DFT results

1. PdCo$_2$GeSi$_2$ [#123]: LDA electronic DOS in a window of about ±0.2 eV centered on the Fermi energy 0.750 states/eV per atom, spin polarization ratio near the Fermi energy -32.57 %, max. atomic spin moment m$_s$ 0.338 μ_B
2. Ca$_4$Sr$_2$SeTe$_5$ [#12], ε_[010] = -1%, uniaxial: r2SCAN directional harmonic mean hole mass ⟨1/m$_h$*⟩⁻¹ 0.376 m_0, elastic strain energy 0.640 meV/atom, σ$_{uniaxial}$ (tensile > 0) -0.583 GPa
3. Li$_2$SiO$_3$ [#36], ε_[010] = +1.2%, uniaxial: PET-MAD-S 1.6+D3(BJ) (machine-learned potential) elastic strain energy 0.537 meV/atom, σ$_{uniaxial}$ (tensile > 0) 1.516 GPa
4. Ag$_4$SiGeS$_6$ [#8], at a pressure of 2 GPa: r2SCAN maximum distance from Ag to its first-shell neighbors 2.635 Å, (V − V$_0$)/V$_0$ -3.839 %
5. KTlI2 [R-3m], at 8 GPa: N12 mean atomic volume 32.4 Å^3/atom
6. Ca3SiO [Imma]: LAK (remark: doubtful: it includes the strain energy of another functional's geometry) formation energy -1.59 eV per atom
7. Ga$_2$Ru$_2$Ca$_3$Sr [#8], +3.38% shear deformation between [010] and [100]: PET-OMAD-S (machine-learned potential) elastic strain energy 1.889 meV/atom, τ$_{shear}$ 0.590 GPa
8. Al$_2$CuAgHg$_4$ [#166], at the lattice parameters of Au$_4$AgCuAl$_2$: r2SCAN electronic DOS in a window of about ±0.2 eV centered on the Fermi energy 0.305 states/eV per atom
9. Ir$_4$Zr$_3$HfCa$_2$ [#21]: PBEsol electronic DOS in a window of about ±0.2 eV centered on the Fermi energy 0.690 states/eV per atom
10. CH$_7$F$_5$N$_6$O$_2$S [#2], at a pressure of 3 GPa: mBEEF (remark: doubtful) directional harmonic mean hole mass ⟨1/m$_h$*⟩⁻¹ 6.659 m_0
11. VTiO$_4$ [#119], +0.75% (001) biaxial strain: r2SCAN lattice constant a 3.781 Å, unit-cell parameter c 9.342 Å, mass density 4.048 g/cm3, average nearest-neighbor distance 1.927 Å, shortest Ti–neighbor distance in the first coordination shell 1.933 Å, maximum distance from Ti to its first-shell neighbors 1.999 Å
12. TiSSe [#7]: PBEsol formation energy -0.91 eV per atom